Computed values

film of RuIn3 (100) on t-HfO2 (001), lattice match 2
functional: r2SCAN+rVV10 with HSE06 band edges
ΔEv (RuIn3 relative to HfO2): 4.78 eV
ΔEc (RuIn3 relative to HfO2): -0.969 eV

R-3m MoB2(01-12) on Pm-3n Nb3Pt(100), fit 2
functional: r2SCAN+rVV10
work of separation: 4.68 J/m^2
closest atomic contact across the interface: 2.25 Å
contact potential difference Φ(MoB2) − Φ(Nb3Pt): 0.485 eV

Fm-3m DyH2(111) on R-3c CaCO3(10-14)
functional: r2SCAN+rVV10
closest atomic contact across the interface: 2.29 Å
interface dipole potential: 0.829 eV

Cu (111) coating on HfC (110)
functional: r2SCAN+rVV10
work of separation: 3.60 J/m^2
work of adhesion Wad (at most 2γ_metal): 3.60 J/m^2
contact angle θ: 19.4 °
metal–substrate distance: 1.86 Å

Cr (110) coating on ZrO2-terminated BaZrO3 (001)
functional: r2SCAN+rVV10
metal–substrate distance: 1.63 Å

YNiBi (110)/GaAs (110) interface
functional: r2SCAN+rVV10
work of separation: 1.31 J/m^2
closest atomic contact across the interface: 2.36 Å
interface dipole potential: -0.921 eV

film of t-HfO2 (001) on cubic C (100)
functional: r2SCAN+rVV10 with HSE06 band edges
ΔEv (HfO2 relative to C): -3.77 eV
ΔEc (HfO2 relative to C): -2.77 eV
experiment: C on HfO2: Schottky barrier for electrons 2.05 eV (graphene contact); the interface of C with HfO2: valence band offset 2.6 eV (C's edge is the higher, 120 C ALD film on H-terminated diamond)

monoclinic ZrO2 (111)/Ge3N4 (10-10) interface
functional: r2SCAN+rVV10
work of separation: 1.55 J/m^2
closest atomic contact across the interface: 1.75 Å
interface dipole potential: -0.583 eV